When Ca2FeBiO6 in C2/m is calculated with LDA (remark: not the ground state; doubtful), the mean atomic volume is 12.1 Å^3/atom.
We ran PET-MAD-S 1.6+D3(BJ) (machine-learned potential) on Na3TeF in #221 (+1% biaxial strain parallel to (001)) and found that its energy relative to the unstrained structure is 1.108 meV atom⁻¹ and its mean in-plane stress σ∥ (positive = tensile) is 0.922 GPa.
When RuAsTe in P21 is calculated with r2SCAN, the mean atomic volume is 19.9 Å^3/atom.
When In2S3 in R-3c (+1.8% shear strain between [11-20] and [1-100]) is calculated with GLLB-SC, the calculated bandgap energy is 1.57 eV. As measured, unstrained In2S3 (β, I41/amd) has a band gap of 2.0 eV.